Computed values

Q: What does PBEsol on r²SCAN geometries give for slip by 1/3[11-20] on (0001) in Al2O3 in R-3c (between atomic planes 0.48 Å apart) (remark: not checked against measurements)?
A: The unstable stacking fault energy (relaxed only along the normal) is 3891 mJ/m².

Task: estimate the r²SCAN ΔSCF on r²SCAN+rVV10 geometries result for a Pt atom (bonded to 3 C, and to 2 Al and 2 Ru of the surface) of intact adsorbed Pt(MeCp)Me3 on pristine RuAl (110) facet (coverage 1.00 per nm²) (remark: its lab check passed, but had no case like this; partly dissociated, with a bond stretched by over 18%; its calibration, in a metal, may not carry over; at best metastable, as a reacted form is lower; less sure for a transition metal in a compound).
Answer: core-level Pt 4f7/2 binding energy (from the Fermi level, calibrated to one measured line) 72.23 eV

Task: estimate the r²SCAN-D4//ωB97X-D3(BJ) result for the gas-phase dissociative ionization e⁻ + Ru(EtCp)Et(CO) → Ru(EtCp)Et + CO⁺ + 2 e⁻ (remark: not checked against measurements).
Answer: thermochemical threshold energy at 0 K 16.39 eV

Task: estimate the r²SCAN-D4//ωB97X-D3(BJ) result for the gas-phase ion-pair formation e⁻ + Zn(NHMe) → Zn⁺ + NHMe⁻ + e⁻ (remark: not checked against measurements).
Answer: thermochemical threshold energy at 0 K 9.90 eV

Task: estimate the ωB97M-V//ωB97X-D3(BJ) result for Nb(O)H → NbH + O (gas phase) (remark: not checked against measurements).
Answer: bond dissociation energy at 0 K 7.49 eV

Task: estimate the r²SCAN+rVV10 result for a polar o-phase (Pca21) Hf<sub>0.5</sub>Zr<sub>0.5</sub>O<sub>2</sub> (110) film with 6 layers of metal ions and vacuum on both sides (polar axis c, Hf and Zr in alternate planes, bare) (remark: not checked against measurements).
Answer: mean cation Bader charge in cation layer 1 (counted from the surface, mean of both faces) 2.59 e, mean cation Bader charge in cation layer 2 (counted from the surface, mean of both faces) 2.65 e and mean cation Bader charge in cation layer 3 (counted from the surface, mean of both faces) 2.67 e

Q: What does HISS give for a Ge dangling bond back-bonded to three O atoms near the GeO<sub>2</sub>/Ge(001) interface (3.7 Å into the amorphous GeO2 from interface 2, total charge 0, reaction: Ge• + HCl → Ge-Cl + H) (remark: one path at one site in one model; the released atom ends up bonded, not free; an end point may not be fully relaxed; more than one step, with one saddle converged; not checked against measurements)?
A: The energy of the transition state relative to the neutral dangling bond alone and HCl in the gas is 1.34 eV.

Task: estimate the optB88-vdW//rev-vdW-DF2 result for Ti(CH3CH(CH3)O) adsorbed on Si/Ti-terminated Ti5Si3(0001) (remark: the same calculation in rev-vdW-DF2 missed its lab check; the program warned about an electronic state).
Answer: formation energy (against Ti(s), CH4(g), H2O(g) and H2(g)) -0.31 eV

Q: What does ωB97X-D3(BJ) give for gaseous SiFBr⁺ (doublet, cation of: bromofluorosilylene)?
A: The Si-F distance is 1.549 Å, the Si-Br distance is 2.111 Å and the Br-Si-F angle is 121 degrees.

Q: What does r²SCAN+rVV10 give for a surface Y atom (bonded to 4 O and 2 F; 0.9 Å below the surface's top heavy atom) of fluorinated bixbyite Y<sub>2</sub>O<sub>3</sub>(111) at a coverage of 9.3 F atoms nm⁻² (remark: one of several forms of this termination)?
A: The shortest bond length Y-O is 2.20 Å, the longest bond length Y-O is 2.33 Å, the shortest bond length Y-F is 2.29 Å and the longest bond length Y-F is 2.38 Å.

Q: What does r²SCAN-D4//ωB97X-D3(BJ) give for the ReOCl<sub>2</sub> + Cl⁻ channel of DEA to gaseous ReOCl<sub>3</sub> (remark: not checked against measurements)?
A: The thermochemical threshold energy at 0 K is -0.24 eV.

Task: estimate the rev-vdW-DF2 result for CHNC(ads) on Rh(111).
Answer: shortest bond from adsorbate C to surface Rh 1.95 Å, shortest bond from adsorbate N to surface Rh 2.28 Å, longest C-N bond length within the adsorbate 1.37 Å and C-H bond length within the adsorbate 1.10 Å

Q: What does DFT (PBEsol) give for Fe in Im-3m (in tension along [100], other stresses relaxed) (remark: this method missed its lab check; functionals differ widely for this metal)?
A: The ideal tensile strength (first peak of the true stress) is 16.9 GPa and the ratio of the ideal strength to the Young's modulus is 0.081.

Task: estimate the binary-encounter-Bethe (BEB) theory on Hartree-Fock orbitals with an ωB97M-V threshold result for gaseous SiF3(NH3) (name: amminetrifluorosilicon) (remark: not checked against measurements).
Answer: total electron-impact ionization cross section at 70 eV 7.69 Å², total electron-impact ionization cross section at 100 eV 8.06 Å², total electron-impact ionization cross section at 200 eV 7.14 Å², total electron-impact ionization cross section at 500 eV 4.58 Å² and total electron-impact ionization cross section at 1000 eV 2.89 Å²

Task: estimate the transition-state theory on ωB97M(2)//PBE0-D3(BJ) result for the gas-phase reaction Ge2H6 + NH3 → GeH2(GeH3)(NH2) + H2 (remark: not checked against measurements; the barrier from the reactants' complex may be much higher).
Answer: log10 of the rate per molecule in s⁻¹ under 100 Pa of the co-reactant (200 °C) -19.8, log10 of the rate per molecule in s⁻¹ under 100 Pa of the co-reactant (300 °C) -15.7 and log10 of the rate per molecule in s⁻¹ under 100 Pa of the co-reactant (400 °C) -12.8

Task: estimate the r²SCAN+rVV10 result for the reaction RuCp2 → C10H9Ru* + H* (by C-H scission; RuCp2 = bis(cyclopentadienyl)ruthenium) at a full inhibitor layer of acetic acid (bound by AcOH → C2H3O2* + ½ H2; 7.6 per nm²), less one molecule per cell, on Ru (0001), bare (1.57 nm² cell).
Answer: Bader charge of the reacting Ru atom at the transition state 0.15 e, Bader charge of the reacting C atom at the transition state -0.27 e and Bader charge of the reacting H atom at the transition state 0.03 e

Q: What does DFT (r2SCAN) give for tetragonal (P42/nmc) HfO2 with Sb on 18.8% of the cation sites and compensating vacancies on 4.69% of the O sites (stress-free, one quasi-random Hf26Sb6O61 cell) (remark: not checked against measurements; the tetragonal cell is distorted, and is tetragonal only on average)?
A: The shortest edge of the pseudocubic cell is 5.128 Å, the middle edge of the pseudocubic cell is 5.133 Å and the longest edge of the pseudocubic cell is 5.232 Å.

Q: What does r²SCAN-D4//ωB97X-D3(BJ) give for gaseous Ir(PH3)⁺ (triplet, cation of: (phosphine)iridium) (remark: the singlet is spin-contaminated, so the true gap is probably about twice this)?
A: The electronic energy of the singlet relative to the triplet is 0.24 eV.

Task: estimate the rev-vdW-DF2 result for SiCl<sub>2</sub>F<sub>2</sub> on Si-terminated NbSi<sub>2</sub>(10-12).
Answer: zero-point energy change on adsorption 0.02 eV, net Bader charge on the adsorbate -0.05 e, work function change on adsorption (one adsorbate per 1.53 nm²) 0.03 eV and highest harmonic wavenumber of the adsorbate 942 cm-1

Q: What does vdW-DF2 give for RuCp2 adsorbed on bare CoSi2(111), ending in a Si-Co-Si trilayer (coverage 0.91 per nm², intact) (remark: not checked against measurements)?
A: The adsorption energy (negative if bound) is -0.53 eV.

Q: What does PBE0-D3(BJ) give for the gas-phase reaction SiH2Br2 + NH3 → SiHBr2(NH2) + H2 (remark: not checked against measurements; the barrier from the reactants' complex may be much higher)?
A: The activation enthalpy at 298 K (one step, from separated reactants) is 128.6 kJ/mol and the activation entropy at 298 K and 1 bar (one step, from separated reactants) is -142 J/(mol K).

Q: What does r²SCAN+rVV10 give for Ce:HfO<sub>2</sub> in the antipolar Pbca phase, 6.25 cation% Ce (clamped to the polar phase's (001) plane at 0% biaxial strain, in its own lowest orientation, one quasi-random Hf30Ce2O64 cell) (remark: not checked against measurements)?
A: The shortest edge of the pseudocubic cell is 5.027 Å, the middle edge of the pseudocubic cell is 5.046 Å and the longest edge of the pseudocubic cell is 5.252 Å.

Task: estimate the r²SCAN+rVV10 result for a free-standing (-111) slab of monoclinic (P21/c) Hf<sub>0.5</sub>Zr<sub>0.5</sub>O<sub>2</sub> with 6 cation layers (Hf and Zr in alternate planes, bare, doped with 2 La for Hf and 1 O vacancy per 44 Å² cell, dopants in the middle layers) (remark: not checked against measurements).
Answer: mean effective coordination number of La 6.65, mean bond length of La 2.407 Å, mean Bader charge of La 2.12 e, shortest distance from La to La 3.63 Å, shortest distance from La to O vacancy 1.62 Å and mean change in the bond vectors far from the dopants 0.06 Å

Q: What does PBE0-D3(BJ)//ωB97X-D3(BJ) give for gas-phase H<sub>2</sub>O activation by CuCl through oxidative addition to yield CuH(OH)Cl (remark: the same calculation in ωB97M-V missed its lab check on activation energies)?
A: The activation enthalpy at 298 K (from separated reactants, triplet path) is 261.7 kJ/mol.

Task: estimate the DD-RSH-CAM result for barium substituting for indium in ZB InAs (remark: not converged with the cell's size; spin-orbit coupling matters here, and is left out; this method missed its lab check).
Answer: transition level above valence band (+1/0) 0.30 eV and transition level below conduction band (+1/0) 0.23 eV

Task: estimate the rev-vdW-DF2 result for the Cl-transfer step from adsorbed Al(CH<sub>3</sub>)<sub>3</sub>Cl to the Mo(111) surface, Al(CH<sub>3</sub>)<sub>3</sub>Cl* → Al(CH<sub>3</sub>)<sub>3</sub>* + Cl* (remark: this method missed its lab check; no saddle, as the path falls straight to the products).
Answer: energy of the proposed path's top above the adsorbed reactant 0.10 eV

Q: What does RPBE//r²SCAN+rVV10 give for the reaction Cl* + H* → HCl(g) (recombinative desorption) at neighbouring atoms of two dimers in one row (Ge-Cl and Ge-H) on otherwise bare Si<sub>0.75</sub>Ge<sub>0.25</sub>(001)-2×1 surface, biaxially strained by −1.0% to match the in-plane lattice of Si (2.36 nm² cell) (remark: r2SCAN+rVV10 missed its lab check on barriers; one random arrangement of the alloy; the saddle may be that of another motion)?
A: The activation barrier is 1.13 eV, the reverse barrier (from the adsorbed products) is 0.10 eV and the overall barrier (largest rise from any state to a later one, desorption included) is 1.13 eV.

Q: What does RPBE give for Si_Ti at the (113) twin boundary in C54 TiSi<sub>2</sub> (one antisite atom per 0.72 nm², with a the shortest axis and c the longest) (remark: not checked against measurements; the fracture surfaces are metastable)?
A: The Rice-Wang change in the work of separation per antisite atom (negative if embrittling) (antisite atom left where the cleavage finds it) is -0.43 eV.

Task: estimate the r²SCAN+rVV10 result for anatase TiO2 with 1 Zr for Ti in 8 formula units ((001) film at -2% biaxial strain, space group P1, the ideal anatase cell's axes a ≤ b) (remark: not checked against measurements).
Answer: lattice constant a 3.725 Å, lattice constant b 3.725 Å, lattice constant c 9.993 Å and volume per formula unit 34.67 Å³

Q: What does DFT (r2SCAN) give for Si3N4 in P63/m (β-Si3N4-type structure, in compression along [2-1-10], other stresses relaxed) (remark: the structure may change to another form before the highest stress)?
A: The transverse strain (perpendicular to the load and to [0001], at 16% compressive strain) is 6.1 %, the transverse strain (perpendicular to the load and to [0001], at 16.2% compressive strain) is 6.1 %, the transverse strain (perpendicular to the load and to [0001], at 16.5% compressive strain) is 6.2 %, the transverse strain (perpendicular to the load and to [0001], at 17% compressive strain) is 6.4 %, the transverse strain (perpendicular to the load and to [0001], at 17.5% compressive strain) is 6.7 % and the transverse strain (perpendicular to the load and to [0001], at 18% compressive strain) is 6.8 %.

Q: What does harmonic transition-state theory on r²SCAN+rVV10//rev-vdW-DF2 give for *Co(PF<sub>3</sub>) → *Co + *PF<sub>3</sub> on Co(0001) (remark: the same calculation in rev-vdW-DF2 missed its lab check on barriers; no saddle, as the path falls straight to the products)?
A: The log10 of the backward rate constant in s⁻¹ (300 °C, per site at unit coverages) is 11.7.

Task: estimate the ωB97M-V//ωB97X-D3(BJ) result for electron-impact cracking of HfCl<sub>4</sub>(NH<sub>3</sub>) gas to HfCl<sub>3</sub>(NH<sub>3</sub>)⁺ + Cl + 2e⁻ (remark: not checked against measurements).
Answer: thermochemical threshold energy at 0 K 11.04 eV